Simulation summary

Q: What does DFT-HSE06 give for a P_Ge-Bi_Ge pair in diamond-cubic germanium (space group Fd-3m, #227) (measured cell parameters, net charge +1, electron spin 1/2, defect symmetry close to Cs) (remark: this charge is never the stable one)?
A: The integrated spin density summed over all Bi sites is 0.13 electrons, the integrated spin density summed over all Ge sites is 0.64 electrons and the integrated spin density summed over all P sites is 0.24 electrons.